Q: What does Boltzmann equation in r2SCAN give for Pt<sub>3</sub>MnO<sub>8</sub> (space group P2/m)?
A: The coherence fraction κ<sub>C</sub>/(κ<sub>P</sub> + κ<sub>C</sub>) at 300 K from r2SCAN BTE calculations is 0.75 % and the average phonon linewidth-to-frequency ratio at 300 K from the Boltzmann transport equation with r2SCAN is 0.52 %.

Q: What does r2SCAN give for the (210) face of Ti<sub>2</sub>C (space group P4<sub>2</sub>/mnm)?
A: The E<sub>vac</sub> − E<sub>F</sub> is 3.62 eV.

Task: estimate the r2SCAN+rVV10, from the Fermi surface result for InCu (space group P6<sub>3</sub>/mmc).
Answer: average plasma frequency ω<sub>p</sub> 9.01 eV

Task: estimate the r2SCAN result for Co<sub>5</sub>Te<sub>8</sub> (space group P-3m1).
Answer: largest local moment 1.83 Bohr magnetons, saturation magnetic polarisation J<sub>s</sub> 0.11 T, abs(P(E<sub>F</sub>)) 23 % and energy advantage of parallel spin alignment over the best alternative arrangement 16 meV per magnetic atom

Q: What does r2SCAN, from the optical spectrum give for Mg4Hg2CdGa (space group I4/mcm)?
A: The Drude plasma frequency is 6.20 eV.

Task: estimate the r2SCAN, from the optical spectrum result for Sn<sub>4</sub>ZnPr<sub>2</sub> (space group Pnma).
Answer: Drude plasma frequency 3.38 eV

Q: What does r2SCAN give for CsAgSiTe3 (space group P2221)?
A: The mean atomic volume is 35.1 Å3/atom.

Q: What does r2SCAN give for SnCs<sub>5</sub>P<sub>3</sub> (space group P2<sub>1</sub>/c)?
A: The mass per unit volume is 4.24 g/cm³, the energy relative to the most stable decomposition products is 25 meV atom⁻¹ and the energy of cohesion is 2.33 eV atom⁻¹.

Task: estimate the HSE06 result for anatase-type TaON.
Answer: calculated VBM–CBM gap 2.64 eV
In experiments on TaON (P21/c), the band gap is 2.5 eV.

Q: What does r2SCAN give for Hf3TaPbBi3 (space group R3)?
A: The bulk elastic modulus is 109 GPa.

Q: What does r2SCAN give for Mg<sub>2</sub>Ca<sub>6</sub>O (space group Fm-3m)?
A: The mass per unit volume is 1.89 g/cm³, the energy relative to the most stable decomposition products is 68 meV atom⁻¹, the energy of cohesion is 2.78 eV atom⁻¹ and the Fermi-level density of states is 0.87 per eV per atom.

Q: What does r2SCAN+rVV10 give for LiWAs (space group F-43m)?
A: The net magnetization is 0.46 μB per atom.

Task: estimate the r2SCAN result for Ge<sub>3</sub>O<sub>8</sub>As (space group P-4).
Answer: net magnetization 0.00 μB per atom

Q: What does r2SCAN give for Pt<sub>3</sub>Sc<sub>2</sub>Lu (space group Cmmm)?
A: The mass per unit volume is 12.79 g/cm³, the energy relative to the most stable decomposition products is 32 meV atom⁻¹, the energy of cohesion is 6.21 eV atom⁻¹ and the Fermi-level density of states is 0.52 per eV per atom.

Task: estimate the r2SCAN+rVV10 result for GaSi<sub>2</sub>Se (space group P-3m1).
Answer: shear modulus G 29 GPa and modulus of elasticity 73 GPa

Task: estimate the r2SCAN result for the (210) face of GaCuSi<sub>2</sub>As<sub>4</sub> (space group Pc).
Answer: E<sub>surf</sub> 0.71 J/m²

Q: What does r2SCAN, from the Fermi surface give for MoSn<sub>2</sub>S<sub>2</sub> (space group P-6m2)?
A: The average plasma frequency ω<sub>p</sub> is 6.57 eV.

Q: What does r2SCAN+rVV10 give for CdI (space group Pnnm)?
A: The ΔH<sub>f</sub> is -0.47 eV atom⁻¹.

Q: What does r2SCAN give for the (001) face of Ac<sub>2</sub>Ge<sub>2</sub>O<sub>7</sub> (space group P2<sub>1</sub>/c)?
A: The E<sub>surf</sub> is 0.72 J/m².

Q: What does r2SCAN give for ZnBa<sub>3</sub>Sb<sub>2</sub>O<sub>9</sub> (space group P-3m1)?
A: The net magnetization is 0.00 μB per atom.

Task: estimate the r2SCAN result for BeLi<sub>2</sub>Cl<sub>4</sub> (space group Pnma).
Answer: mean atomic volume 18.8 Å3/atom

Q: What does r2SCAN give for the (01-12) surface of OsPt7BeSi3 (space group R3m)?
A: The E<sub>surf</sub> is 1.92 J/m².

Task: estimate the r2SCAN result for V2Cr2C3 (space group Cmcm).
Answer: shear modulus G 145 GPa and modulus of elasticity 364 GPa

Q: What does r2SCAN give for the (221) face of AlTiOs<sub>2</sub> (space group P4/mmm)?
A: The E<sub>vac</sub> − E<sub>F</sub> is 4.45 eV.

Task: estimate the r2SCAN result for Al<sub>4</sub>CO<sub>4</sub> (space group Cmc2<sub>1</sub>).
Answer: bulk elastic modulus 138 GPa

Task: estimate the r2SCAN+U result for TiV2O7 (space group P1).
Answer: shear modulus G 58 GPa and modulus of elasticity 151 GPa

Task: estimate the r2SCAN with the coupling to phonons result for PdAs2Se2 (space group R-3m) (spin-orbit: if heavy).
Answer: Sommerfeld coefficient γ (r2SCAN, SOC-corrected where applicable) 7.16 mJ/(mol K²)

Q: What does r2SCAN+U give for CrB<sub>4</sub>O<sub>6</sub>N (space group F-43m)?
A: The shear modulus G is 185 GPa and the modulus of elasticity is 452 GPa.

Task: estimate the r2SCAN result for RuMg<sub>2</sub>Y<sub>2</sub> (space group I4/mmm).
Answer: logarithmic average phonon frequency ω<sub>log</sub> in r2SCAN 15.7 meV and twice the first moment of the Eliashberg function α²F(ω) in r2SCAN 82 meV²

Q: What does HSE06 give for BeGa2S4 (space group I-4) (carriers: holes)?
A: The smallest eigenvalue of the HSE06 hole effective mass tensor is 0.80 m_0, the m<sub>h</sub>* in the heaviest direction (HSE06) is 1.07 m_0, the assured m*<sub>DOS</sub>,h (HSE06) is 1.29 m_0, the valence band complexity factor N<sub>v</sub>*K* from HSE06 is 1.8, the assured HSE06 complexity factor for holes is 1.8 and the smallest HSE06-calculated vertical energy distance from the hole band to the next band near the VB edge is 0.04 eV.

Task: estimate the HSE06 result for AtI (space group Cmc2<sub>1</sub>).
Answer: calculated minimum direct band gap 1.25 eV

Q: What does the Bethe-Salpeter equation for an X-ray absorption spectrum (on r2SCAN's bands) give for NOF3 (space group R3m)?
A: The Bethe–Salpeter F 1s photoabsorption cross section at the lowest-energy peak is 4.46 Mb.